Computed values

## S6 Sn2 Zr1, 2D sheet, on the lattice of Sn2GeS6
DFT-PBEsol results
VBM depth below vacuum: 6.57 eV

## O2 Sn1 in P-3m1
DFT (LDA) results
computed bandgap: 1.64 eV
experimental value: O2 Sn1 (P42/mnm): band gap = 3.6 eV (bulk)

## As2 B5 P3 in R3m, +1.5% uniaxial strain along [0001]
DFT (LDA) results
strain energy per atom: 3.241 meV/atom
applied uniaxial stress (σ > 0 for tension): 5.683 GPa

## Ge1 Si3 in P2/m
DFT-r2SCAN results
lowest optical-branch frequency at the BZ center (negative for an imaginary mode): 88.63 1/cm

## Hf1 O6 Sr2 Zr1 in Pmm2
PBE0@PBE results
computed bandgap: 6.12 eV

## Al5 In1 Sb6 in P3m1
RPBE results
V/N: 31.9 A^3/atom

## Co3 Fe2 Pt3 in P-4m2, +1.6% biaxial strain in the (001) plane
rSCAN results
density of states within about 0.2 eV of the Fermi energy: 0.609 states/eV per atom
spin polarization near the Fermi level: -56.82 %
highest spin magnetic moment among all atomic sites: 3.292 μB

## RuNiAl2 in P4/mmm, +3% biaxial strain in the (001) plane, other dimensions held
DFT-PBEsol results
lowest optical-branch frequency at the BZ center (negative for an imaginary mode): 144.2 1/cm

## C1 Na2 O3 in C2/m, -0.75% biaxial strain in the (001) plane
PBEsol+D3(BJ) results
remark: doubtful
direction-averaged hole mass mh (harmonic mean): 2.750 m0

## Al2 In1 P3 in P3m1, on the lattice of InAl2As3
PET-OMAD-S (machine-learned potential) results
modulus of rigidity (Hill average): 35.56 GPa
Hill-averaged Young's modulus: 85.12 GPa
elastic constant C11: 99.22 GPa
elastic constant C12: 23.43 GPa
elastic constant C13: 16.66 GPa
elastic constant C33: 109.4 GPa

## cubic Hf3N4 in I-43d, +2% biaxial strain in the (111) plane, other dimensions held
DFT-PBE results
remark: doubtful
strain energy per atom: 11.48 meV/atom

## SrSnS2 in P21/c, on the lattice of BaSnS2
DFT (LDA) results
electron effective mass: 0.28 m0